Simulation summary

formula & symmetry & system & theory & density of states within about 0.4 eV of the Fermi energy [states/eV per atom] \\
\hline
orthorhombic Ti$_{4}$ZnN$_{2}$ & Cmcm & neutral vacancy on the N sublattice (V$_\text{N}$), simulation box of 42 atoms & SG4 & 0.531 \\